Simulation summary

Within transition-state theory on rev-vdW-DF2//r2SCAN+rVV10, the reaction [C6H5O3P]H* + Hf(NMe2)4 → [C6H5O3P]Hf(NMe2)3* + HNMe2 (Hf(NMe2)4 = tetrakis(dimethylamido)hafnium) at a full inhibitor layer of phenylphosphonic acid (bound by PhPO3H2 + OH* → PC6H5O3* + H* + H2O; 3.3 per nm²) on amorphous HfO2 surface bearing 6.7 OH groups per nm² (at a gas pressure of 10 Pa, in a 1.19 nm² simulation cell) (remark: not checked against measurements; from a constrained structure, not a true saddle; one patch of a glass that a learned potential made; the separated products may be too high; the top may be a constrained point on the way into the layer; with estimated vibrations) is found to have a log10 of the net turnover frequency in s⁻¹ at 150 °C, neglecting competing reactions of -10.9, a log10 of the net turnover frequency in s⁻¹ at 250 °C, neglecting competing reactions of -9.8 and a log10 of the net turnover frequency in s⁻¹ at 350 °C, neglecting competing reactions of -9.1.